Simulation summary

Within Boltzmann equation in PET-MAD, on a structure that the potential relaxed and DFT didn't, Ca2CuNSe in P4/mmm (temperature: 300) is found to have a wave-like tunneling fraction of κL at 300 K from the Boltzmann transport equation with a machine learning potential of 2 %, a MLIP-BTE ratio of four-phonon to total scattering for heat-conducting modes at T = 300 K of 16 % and a thermal-conductivity-weighted median phonon mean free path at 300 K from the BTE with a machine-learning interatomic potential of 11.6 nm. YAlTe3 in R3m (temperature: 300) was studied in Boltzmann equation in PET-MAD, on a structure that the potential relaxed and DFT didn't, where its wave-like tunneling fraction of κL at 300 K from the Boltzmann transport equation with a machine learning potential equals 0.0 %, its MLIP-BTE ratio of four-phonon to total scattering for heat-conducting modes at T = 300 K equals 7 % and its thermal-conductivity-weighted median phonon mean free path at 300 K from the BTE with a machine-learning interatomic potential equals 65.6 nm.